SOGGA run on HfInZr6 [P-6m2, no. 187], neutral v_Zr defect (site 2 of 2), relative to the pure elements, supercell of 24 atoms (remark: doubtful: it includes the strain energy of another functional's geometry) finished: formation energy E_f = 2.8 eV
DFT (r2SCAN) run on LiAl5O8 [P4332], neutral O vacancy (next to 3 Al and 1 Li), 56-atom cell, from the pure elements finished: formation energy E_f = 7.2 eV
hybrid DFT (HSE06) run on YAgSeTe [Cmm2], neutral Ag-on-Y antisite (next to 4 Se and 2 Te), 32-atom cell, from the pure elements (remark: doubtful: it includes the strain energy of another functional's geometry) finished: formation energy E_f = 6.4 eV
DFT (r2SCAN) run on In5Al2As7 [I-4m2], neutral In-on-Al antisite, 28-atom cell, from the pure elements finished: formation energy E_f = 0.4 eV
rVV10 run on ClH2HgN [Pmma, no. 51], neutral v_N defect, relative to the pure elements, supercell of 40 atoms finished: formation energy E_f = 2.7 eV
MACE-MPA-0 (machine-learned potential) run on AgAu2BaGa [I-4m2, no. 119], neutral v_Ga defect, relative to the pure elements, supercell of 25 atoms finished: formation energy E_f = 0.7 eV
rev-vdW-DF2 run on CdMgSe3Zn [P3m1, no. 156], neutral v_Zn defect, relative to the pure elements, supercell of 54 atoms (remark: doubtful: it includes the strain energy of another functional's geometry) finished: formation energy E_f = 3.2 eV
DFT (PBEsol) run on AgCuPS4 [I-4, no. 82], neutral v_Ag defect, relative to the pure elements, supercell of 35 atoms finished: formation energy E_f = 1.0 eV
DFT-LDA run on InGa7As8 [Pm], neutral As vacancy (site 8 of 8), 32-atom cell, from the pure elements (remark: doubtful: it includes the strain energy of another functional's geometry) finished: formation energy E_f = 3.2 eV
r2SCAN+SOC run on Mo2NbPt [P42/mmc, no. 131], neutral v_Nb defect, relative to the pure elements, supercell of 32 atoms finished: formation energy E_f = 2.1 eV
OFR2 run on MoNbTaW [Cmm2, no. 35], neutral Nb_Mo defect, relative to the pure elements, supercell of 36 atoms (remark: doubtful: it includes the strain energy of another functional's geometry) finished: formation energy E_f = 0.1 eV
hybrid DFT (HSE06) run on In3Sn [P4/mmm, no. 123], neutral v_Sn defect, 32-atom host supercell, In-rich regime (remark: doubtful: it includes the strain energy of another functional's geometry) finished: formation energy E_f = 0.3 eV
SCAN+rVV10 run on As4Ga4HgS [Cm, no. 8], neutral v_Ga defect (site 3 of 4), relative to the pure elements, supercell of 30 atoms (remark: doubtful: it includes the strain energy of another functional's geometry) finished: formation energy E_f = 3.7 eV
DFT (PBEsol) run on GaO3Sc [R3, no. 146], neutral Ga_Sc defect (site 1 of 2), relative to the pure elements, supercell of 40 atoms finished: formation energy E_f = 3.9 eV
hybrid DFT (HSE06) run on As2CsCu2Rb3 [Pm, no. 6], neutral v_Rb defect (next to 4 As, 2 Cs, 4 Cu and 5 Rb), relative to the pure elements, supercell of 32 atoms (remark: doubtful: it includes the strain energy of another functional's geometry) finished: formation energy E_f = 1.2 eV
DFT-LDA run on As3Ti4 [I-43d, no. 220], neutral As_i defect, 28-atom host supercell, As-rich regime (remark: doubtful: it includes the strain energy of another functional's geometry) finished: formation energy E_f = 3.6 eV
MACE-MPA-0 (machine-learned potential) run on Al4Ga4N7P [Cm, no. 8], neutral P_Ga defect (site 3 of 4), relative to the pure elements, supercell of 32 atoms finished: formation energy E_f = 1.8 eV
DFT (r2SCAN) run on BiCaIn2 [P4/mmm, no. 123], neutral In_Ca defect, relative to the pure elements, supercell of 32 atoms finished: formation energy E_f = 2.2 eV
DFT (PBEsol) run on AgSb3 [R-3m, no. 166], neutral N_i defect, 52-atom host supercell, Sb-rich regime finished: formation energy E_f = 1.9 eV
DFT (PBEsol) run on AlAs6In5 [Pm, no. 6], neutral As_In defect (site 3 of 5), relative to the pure elements, supercell of 24 atoms finished: formation energy E_f = 1.5 eV
DFT (r2SCAN) run on nickel diselenite (NiSe2O5) [C2/c, no. 15], neutral v_O defect (site 1 of 3), relative to the pure elements, supercell of 32 atoms finished: formation energy E_f = 1.6 eV
DFT (r2SCAN) run on SSbSc2 [R3m, no. 160], neutral v_S defect, relative to the pure elements, supercell of 28 atoms finished: formation energy E_f = 4.9 eV
DFT-LDA run on Pb4S5Sn [C2/m, no. 12], neutral Cu_i defect, relative to the pure elements, supercell of 30 atoms (remark: doubtful: it includes the strain energy of another functional's geometry) finished: formation energy E_f = 1.1 eV
SevenNet-0 (machine-learned potential) run on I3MnRb [P-1, no. 2], neutral Li_i defect, relative to the pure elements, supercell of 30 atoms finished: formation energy E_f = -1.3 eV